DFT results

Calculations on the neutral cesium vacancy (V_Cs) (next to 3 Br and 3 Cl) in Cs3ClBr2 (P-3m1) (supercell size: 24 atoms) with DFT (r2SCAN) yield a total spin moment m_s of the cell of 0.997 μ_B and a largest atomic spin magnetic moment of 0.177 μ_B.
Calculations on barium incorporated on the cesium sublattice (Ba_Cs) in Cs2ThBr5I (I4mm) (1 out of 8) with r²SCAN+D4 yield a total spin moment m_s of the cell of 1 μ_B and a largest atomic spin magnetic moment of 0.230 μ_B.
With DFT (LDA), we obtain for manganese incorporated on the nickel sublattice (Mn_Ni) in Ta3NiS6 (P6322) (1 out of 4) (remark: doubtful: the result may owe much to the strain of another method's geometry) a total spin moment m_s of the cell of 0.858 μ_B and a largest atomic spin magnetic moment of 0.262 μ_B.
Calculations on tungsten incorporated on the vanadium sublattice (W_V) in 1T-vanadium(IV) sulfide (1 out of 9) with HISS yield a total spin moment m_s of the cell of 10.26 μ_B and a largest atomic spin magnetic moment of 1.567 μ_B.
With r²SCAN+D4, we obtain for the neutral iodine vacancy (V_I) (5-fold site) in vacancy-ordered double perovskite rubidium hexaiodotellurate(IV) (P4/mnc) (supercell size: 36 atoms) a total spin moment m_s of the cell of 1 μ_B and a largest atomic spin magnetic moment of 0.395 μ_B.
Calculations on a neutral As vacancy (site 2 of 2) in Sr8AuAs5 (I-4) (28-atom cell) with DFT (r2SCAN) yield a total spin moment m_s of the cell of 1 μ_B and a largest atomic spin magnetic moment of 0.106 μ_B.
Calculations on molybdenum incorporated on the phosphorus sublattice (Mo_P) in enargite-type copper selenophosphate (1 out of 4) with BEEF-vdW yield a total spin moment m_s of the cell of 1 μ_B and a largest atomic spin magnetic moment of 0.796 μ_B.
With r²SCAN+rVV10, we obtain for strontium incorporated on the sodium sublattice (Sr_Na) (site 1 of 2) in sodium manganese orthosilicate (Na2MnSiO4) (Pc) (1 out of 8) (remark: doubtful: the moment doesn't fit the electron count, so bands are partly filled on this k-mesh) a total spin moment m_s of the cell of 20.11 μ_B and a largest atomic spin magnetic moment of 4.191 μ_B.
With DFT-PBEsol, we obtain for iron incorporated on the tungsten sublattice (Fe_W) in wolframite nickel tungsten oxide (1 out of 4) (remark: not the ground state; doubtful: the moment doesn't fit the electron count, so bands are partly filled on this k-mesh) a total spin moment m_s of the cell of 8.897 μ_B and a largest atomic spin magnetic moment of 1.828 μ_B.
Calculations on the neutral magnesium vacancy (V_Mg) (site 4 of 5) in anti-B-sesquioxide-type trimagnesium dinitride (supercell size: 45 atoms) with MGGAC yield a total spin moment m_s of the cell of 2 μ_B and a largest atomic spin magnetic moment of 0.414 μ_B.
With DFT-PBEsol, we obtain for iron incorporated on the copper sublattice (Fe_Cu) (site 2 of 3) in Ca2Cu4AlGe3 (C222) (1 out of 12) (remark: doubtful) a total spin moment m_s of the cell of 1.828 μ_B.
With SCAN, we obtain for the neutral arsenic vacancy (V_As) in Ga3AlP2As2 (Fmm2) (supercell size: 32 atoms) a total spin moment m_s of the cell of 0.929 μ_B and a largest atomic spin magnetic moment of 0.093 μ_B.
With MN15-L, we obtain for cadmium incorporated on the lanthanum sublattice (Cd_La) in lanthanum(III) tungstate (La2W3O12) (C2/c) (1 out of 4) a total spin moment m_s of the cell of 1 μ_B and a largest atomic spin magnetic moment of 0.617 μ_B.
Calculations on Pd substituting for Nb in fergusonite LaNbO4 (C2/c) (1 in 4) with optB86b-vdW yield a total spin moment m_s of the cell of 1 μ_B and a largest atomic spin magnetic moment of 0.307 μ_B.
With HSE06+D3(BJ), we obtain for Sn substituting for Nb in NbOBrI2 (C2) (16.7% Sn) (remark: doubtful) a total spin moment m_s of the cell of 0.000 μ_B and a largest atomic spin magnetic moment of 0.084 μ_B.
With DFT (LDA), we obtain for indium incorporated on the germanium sublattice (In_Ge) in hafnium germanate (HfGeO4) (I41/amd) (1 out of 8) a total spin moment m_s of the cell of 0.945 μ_B and a largest atomic spin magnetic moment of 0.092 μ_B.
Calculations on the neutral silver vacancy (V_Ag) (3-fold site) in Ag5Hg4P8Cl5 (C2/m) (supercell size: 44 atoms) with B1WC (remark: doubtful: the k-mesh, or the interpolation on it, may be too coarse) yield a total spin moment m_s of the cell of 1 μ_B and a largest atomic spin magnetic moment of 0.091 μ_B.
With r²SCAN+D3(BJ), we obtain for tantalum incorporated on the silver sublattice (Ta_Ag) in AgNCO (P21/m) (1 out of 8) a total spin moment m_s of the cell of 2 μ_B.
With DFT (r2SCAN), we obtain for In substituting for Mg in MgPtO3 (R3c) (1 in 8) (remark: doubtful: the moment doesn't fit the electron count, so bands are partly filled on this k-mesh) a total spin moment m_s of the cell of 0.779 μ_B and a largest atomic spin magnetic moment of 0.080 μ_B.
Calculations on boron incorporated on the germanium sublattice (B_Ge) in magnesium orthogermanate (Mg2GeO4) (Fd-3m) (1 out of 8) with DFT (LDA) yield a total spin moment m_s of the cell of 1 μ_B and a largest atomic spin magnetic moment of 0.125 μ_B.
Calculations on Ca4Al5NiO13 (P-42c) (middle pair) with r²SCAN+rVV10 yield a total spin moment m_s of the cell of 6 μ_B and a largest atomic spin magnetic moment of 1.974 μ_B.
Calculations on P substituting for O (site 2 of 3) in Mn4SnO8 (C2/m) (1 in 16) with TASK (remark: not the ground state) yield a total spin moment m_s of the cell of 33 μ_B and a largest atomic spin magnetic moment of 4.637 μ_B.
Calculations on copper incorporated on the calcium sublattice (Cu_Ca) in dicalcium stannate (Ca2SnO4) (Pbam) (1 out of 8) with DFT-PBEsol yield a total spin moment m_s of the cell of 1 μ_B and a largest atomic spin magnetic moment of 0.585 μ_B.
Calculations on the neutral indium vacancy (V_In) in In2STe2 (Cm) (supercell size: 35 atoms) with DFT (r2SCAN) yield a total spin moment m_s of the cell of 1 μ_B and a largest atomic spin magnetic moment of 0.275 μ_B.